DFT results

Task: estimate the r²SCAN result for AuLa₂Rh (space group R-3m).
Answer: field gradient Vzz (La) -1.34 ×10²¹ V/m², field gradient's asymmetry (La) 0.00, quadrupole coupling size (La) 6.70 MHz, highest NQR line (La) 1.44 MHz, field gradient Vzz (Rh) -2.00 ×10²¹ V/m² and field gradient's asymmetry (Rh) 0.00